Computed values

compound  case  functional  remark  result
O in place of one Si atom 4.4 Å below the Si-terminated tetragonal MoSi2(112) surface  O relaxes off the site  rev-vdW-DF2  this method missed its lab check on pure metals  substitution energy (O taken from gaseous H2O minus H2, Si returned to solid Si) 3.40 eV
Al in place of one Ni atom 0.3 Å below the Ni/Si-terminated NiSi(111) surface  axes b < a < c  rev-vdW-DF2  this method missed its lab check on pure metals  substitution energy (Al taken from solid Al, Ni returned to ferromagnetic solid Ni) 0.77 eV; segregation energy (from the like site 4.0 Å deep, negative if this site is favored) -1.12 eV